DFT results

We ran rev-vdW-DF2 on KCs2SbF6 (I4/m, #87) and found that its total magnetic moment per atom is 0.00 μB/atom.